Simulation summary

r²SCAN-L run on Co2AlSi2 (P-3m1, trigonal), Sb atom occupying a Co lattice site, 1-in-12 replacement (remark: doubtful: it includes the strain energy of another functional's geometry) finished: substitution energy = 5.18 eV
DFT-PBEsol run on zinc germanate (Zn2GeO4) (I41/amd, tetragonal), Sn atom occupying a Ge lattice site, 1-in-4 replacement finished: substitution energy = 0.69 eV
r²SCAN+D3(BJ) run on Zr2Ta2WC5 (C2/m, monoclinic), Ti atom occupying a Zr lattice site, 1-in-6 replacement finished: substitution energy = 0.21 eV
BEEF-vdW run on CdHgTe2 (Pm, monoclinic), Al atom occupying a Hg lattice site (site 1 of 3), 1-in-6 replacement finished: substitution energy = -0.32 eV
PET-OMat-S (machine-learned potential) run on Cd2Hg3Zn2Te7 (Cm, monoclinic), Se atom occupying a Te lattice site (site 3 of 7), 1-in-21 replacement finished: substitution energy = -0.05 eV
MACE-MPA-0 (machine-learned potential) run on Zn7Al (P-6m2), Cd substituting for Zn (site 3 of 3), 1 in 21 finished: substitution energy = 0.34 eV
DFT-r2SCAN run on Cr3Si-type V3Ge, Sb atom occupying a Ge lattice site, 1-in-8 replacement finished: substitution energy = 0.51 eV
DFT-r2SCAN run on LaCu2GeSi (I4mm), As substituting for Si, 1 in 5 finished: substitution energy = -0.48 eV
DFT-HSE06 run on Sr2PdZn3Ga4 (C222, orthorhombic), Sn atom occupying a Zn lattice site (5-fold site), 1-in-9 replacement finished: substitution energy = -0.09 eV
DFT-HSE06 run on L12 Pt3Ag, Y atom occupying an Ag lattice site, 1-in-8 replacement finished: substitution energy = -4.35 eV
r²SCAN+D3(BJ)-ATM run on stannite CZTSe, W atom occupying a Sn lattice site, 1-in-4 replacement (remark: doubtful: it includes the strain energy of another functional's geometry) finished: substitution energy = 1.79 eV
DFT-PBEsol run on InSb2S4F, Mg atom occupying a Sb lattice site (5-fold site) in a sheet, 1-in-8 replacement finished: substitution energy = -1.28 eV
r²SCAN+D3(BJ) run on zirconium tritelluride (ZrTe3) (P21/m, monoclinic), Br atom occupying a Te lattice site (site 3 of 3), 1-in-24 replacement finished: substitution energy = -1.05 eV
DFT-HSE06 run on CdZnSeTe (I212121, orthorhombic), P atom occupying a Se lattice site (site 2 of 2), 1-in-8 replacement (remark: doubtful: it includes the strain energy of another functional's geometry) finished: substitution energy = 2.31 eV
DFT-PBEsol run on tetragonal barium tungstate, Ti atom occupying a W lattice site, 1-in-8 replacement finished: substitution energy = 3.23 eV
PET-OMat-S (machine-learned potential) run on Mo2Ga2C (P63/mmc, hexagonal), As atom occupying a Ga lattice site, 1-in-16 replacement finished: substitution energy = 0.09 eV
DFT-PBEsol run on Ta3ZnC2 (P63/mmc, hexagonal), Zr atom occupying a Ta lattice site (6-fold site), 1-in-24 replacement finished: substitution energy = -0.48 eV
DFT (LDA) run on Ga7P3As3Sb (R3m), In substituting for Ga (site 5 of 7), 1 in 21 (remark: doubtful: it includes the strain energy of another functional's geometry) finished: substitution energy = 0.28 eV
DFT-PBEsol run on SrCu7O12 (Im-3), C substituting for O, 1 in 24 (remark: doubtful) finished: substitution energy = 2.38 eV
DFT (LDA) run on Pb6SSe2Te3 (P3m1, trigonal), In atom occupying a Pb lattice site (site 1 of 6), 1-in-18 replacement (remark: doubtful: it includes the strain energy of another functional's geometry) finished: substitution energy = 0.58 eV
DFT-PBEsol run on indium monosulfide (InS) (Pnnm, orthorhombic), Fe atom occupying a S lattice site, 1-in-16 replacement (remark: doubtful: it relaxed to a cell whose proportions differ from the given one's by over 8%) finished: substitution energy = 3.78 eV
DFT (LDA) run on ZrTiTe4 (P2/m, monoclinic), Bi atom occupying a Zr lattice site, 1-in-4 replacement (remark: doubtful: it includes the strain energy of another functional's geometry) finished: substitution energy = 2.98 eV
WC run on Ag4Zn (C2/m, monoclinic), Cu atom occupying an Ag lattice site, 1-in-24 replacement (remark: doubtful: it includes the strain energy of another functional's geometry) finished: substitution energy = 0.26 eV
DFT-PBEsol run on Ag2HgSiS2Se2 (C2, monoclinic), Te atom occupying a Se lattice site, 1-in-8 replacement finished: substitution energy = 0.43 eV
r²SCAN+SOC run on Zr3TiWSi3 (P-6c2, hexagonal), Sc atom occupying a Zr lattice site, 1-in-12 replacement finished: substitution energy = -0.01 eV
SevenNet-0 (machine-learned potential) run on C15 ScAl2 (Fd-3m, cubic), Hf atom occupying a Sc lattice site, 1-in-8 replacement finished: substitution energy = 0.14 eV
N12 run on In5AlAs3Sb3 (Pm, monoclinic), Zn atom occupying an In lattice site (site 4 of 5), 1-in-10 replacement finished: substitution energy = 0.40 eV
SevenNet-l3i5 (machine-learned potential) run on silver(II) sulfate (AgSO4) (I-4, tetragonal), N atom occupying an O lattice site, 1-in-16 replacement finished: substitution energy = 3.62 eV
DFT-r2SCAN run on chalcopyrite copper indium telluride, Zr atom occupying an In lattice site, 1-in-10 replacement finished: substitution energy = -0.04 eV
optB88-vdW run on Ta2W2SSe7 (P3m1, trigonal), Sb atom occupying a Se lattice site (site 3 of 7), 1-in-21 replacement (remark: doubtful: it includes the strain energy of another functional's geometry) finished: substitution energy = 2.24 eV
DFT (LDA) run on Y4O (Pm-3m, cubic), Cl atom occupying an O lattice site, 1-in-8 replacement (remark: doubtful: it includes the strain energy of another functional's geometry) finished: substitution energy = 3.01 eV
DFT-r2SCAN run on Ca5Cu2Cd (Fmmm, orthorhombic), Na atom occupying a Ca lattice site (9-fold site), 1-in-20 replacement finished: substitution energy = 0.61 eV